formula & symmetry & system & functional & Cu–P nearest-neighbour bond length for charge +1 [Å] & off-centre displacement of the Cu atom at charge +1 [Å] & Cu–P nearest-neighbour bond length for charge 0 [Å] & off-centre displacement of the Cu atom at charge 0 [Å] & Cu–P nearest-neighbour bond length for charge -1 [Å] & off-centre displacement of the Cu atom at charge -1 [Å] \\
\hline
GaAl3P4 & P-43m & Cu on Ga's site, an ordered alloy & HSE06 & 2.34 & 0.01 & 2.30 & 0.09 & 2.33 & 0.01 \\